Computed values

Compound, Space group, System, Method, Remark, Result
GaAl2P2As, "I-4m2, No. 119", -, PBEsol+D3(BJ), -, formation enthalpy -0.40 eV atom⁻¹
InCuSb2, Cmmm, -, HSE06, -, DOS within ~0.2 eV of E_F 0.363 states/eV per atom
BaY, "Pmmn, No. 59", -, PBEsol, -, electrical resistivity at 300 K 99.4 uOhm cm
VTaC, "R3m, No. 160", -, SevenNet-l3i5 (machine-learned potential), doubtful: the cell is unstable against strain in DFT, bulk modulus K 217 GPa
ordered Ge0.5Si1.5C3, "Cm, No. 8", -, HSE06, without LO-TO splitting, top zone-centre optical mode 1096 cm^-1
ZrWTi2Si4, "Pm, No. 6", -, PBEsol, without LO-TO splitting, top zone-centre optical mode 452 cm^-1
Sr2PtO4, Cmmm, -, PBEsol, -, formation enthalpy -1.94 eV atom⁻¹
Ti2InC MAX phase, -, uniaxial strain ε = -0.75% along [0001], HSE06, -, DOS within ~0.2 eV of E_F 0.220 states/eV per atom; energy relative to the unstrained structure 0.728 meV per atom; stress along the uniaxial loading direction (positive for tension) -1.998 GPa